Compound; Space group; Case; Method; Remark; Result
ZrLiSiP; P4/nmm; -; PBE; -; mean density of states in a window of roughly ±0.4 eV centred on EF 0.177 states/eV per atom
GeIn2Te4; -; Cl substituting for Te (6-fold site) in a sheet, 6.25% Cl; LDA; -; mean density of states in a window of roughly ±0.4 eV centred on EF 0.249 states/eV per atom
LiPtAl2; Fm-3m; -; revTPSS; -; mean density of states in a window of roughly ±0.4 eV centred on EF 0.213 states/eV per atom
SnKO₃; P4mm; -; r²SCAN+D3(BJ); doubtful; mean density of states in a window of roughly ±0.4 eV centred on EF 0.736 states/eV per atom
TiZrCN; P4mm; V substituting for Zr (next to 5 C and 1 N), 12.5% V; PBEsol; -; mean density of states in a window of roughly ±0.4 eV centred on EF 0.291 states/eV per atom
WNbS₂Se₂; P-6m2; N replacing Se, x_N = 12.5%; PBE+D3(BJ); -; mean density of states in a window of roughly ±0.4 eV centred on EF 0.346 states/eV per atom
Ti₄BNS₂; P-3m1; C replacing N, substituted fraction x = 1/4; PBE; -; mean density of states in a window of roughly ±0.4 eV centred on EF 0.311 states/eV per atom
PdNi; C2/m; neutral Pd-on-Ni antisite (next to 5 Ni and 7 Pd), 24-atom cell; PBEsol; -; "mean density of states in a window of roughly ±0.4 eV centred on EF 1.432 states/eV per atom; spin polarisation in the vicinity of the Fermi level -54.27 %; net μ_spin per cell 12.14 μ_B; largest local spin magnetic moment μ_spin 0.828 μ_B"
ReMo₂WSe₈; Imm2; P replacing Se (site 3 of 4), x_P = 12.5%; r²SCAN+SOC; doubtful: the average over energy may be far from the value at the Fermi level itself, and can even change the other way; mean density of states in a window of roughly ±0.4 eV centred on EF 0.335 states/eV per atom
zirconium nitride; Cmcm; neutral N monovacancy, 32-atom supercell at +2.25% (10-10) epitaxial strain; LAK; -; mean density of states in a window of roughly ±0.4 eV centred on EF 0.322 states/eV per atom
trirutile iron tellurate; -; neutral O monovacancy (site 1 of 2), 36-atom supercell; PBE; not the ground state; "mean density of states in a window of roughly ±0.4 eV centred on EF 0.492 states/eV per atom; spin polarisation in the vicinity of the Fermi level -43.27 %; net μ_spin per cell 29.75 μ_B; largest local spin magnetic moment μ_spin 3.416 μ_B"
ordered Si₁.₅Ge₀.₅C; P3m1; -; PBEsol; -; mean density of states in a window of roughly ±0.4 eV centred on EF 0.190 states/eV per atom
TaSiC₂; P6₃mc; N replacing C (next to 4 Si), x_N = 12.5%; MS2; -; mean density of states in a window of roughly ±0.4 eV centred on EF 0.297 states/eV per atom
ditantalum silicide; I4/mcm; neutral Si antisite on the Ta site, 24-atom supercell; PBEsol; -; mean density of states in a window of roughly ±0.4 eV centred on EF 0.584 states/eV per atom
Pb₃La; P4/mmm; neutral H interstitial defect, 32-atom supercell at +1% (001) epitaxial strain; r2SCAN; -; mean density of states in a window of roughly ±0.4 eV centred on EF 0.562 states/eV per atom
hcp yttrium; -; -; revTPSS; -; mean density of states in a window of roughly ±0.4 eV centred on EF 1.670 states/eV per atom
LiMg14Sn; Amm2; neutral Mg vacancy (site 6 of 7), 32-atom cell; r2SCAN; -; mean density of states in a window of roughly ±0.4 eV centred on EF 0.362 states/eV per atom
ordered Zr₀.₂₅Ti₀.₇₅N; Pm-3m; -; LAK; -; mean density of states in a window of roughly ±0.4 eV centred on EF 0.421 states/eV per atom
ZnCu; R-3m; -; PBE; -; mean density of states in a window of roughly ±0.4 eV centred on EF 0.269 states/eV per atom
VTa₂NbSe₈; P-1; -; PBEsol; not the ground state; "mean density of states in a window of roughly ±0.4 eV centred on EF 0.607 states/eV per atom; spin polarisation in the vicinity of the Fermi level 12.76 %; largest local spin magnetic moment μ_spin 1.343 μ_B; ΔH_mix relative to NbV₃Se₈ (C2/m) and NbTa₃Se₈ (C2/m) 0.479 meV atom⁻¹"
beta-MgAgSb; P4/nmm; neutral Ag monovacancy, 24-atom supercell; WC; -; mean density of states in a window of roughly ±0.4 eV centred on EF 0.305 states/eV per atom
CSi₉; I-4m2; -; r2SCAN; -; mean density of states in a window of roughly ±0.4 eV centred on EF 0.040 states/eV per atom
AgYMg; P31m; Sr replacing Y, substituted fraction x = 1/9; vdW-DF2; -; mean density of states in a window of roughly ±0.4 eV centred on EF 0.859 states/eV per atom
GaFe₃Zr₂; P6₃/mmc; Sn replacing Ga, substituted fraction x = 1/6; PBEsol; -; "mean density of states in a window of roughly ±0.4 eV centred on EF 0.712 states/eV per atom; spin polarisation in the vicinity of the Fermi level 0.92 %; net μ_spin per cell 21.35 μ_B; largest local spin magnetic moment μ_spin 1.518 μ_B"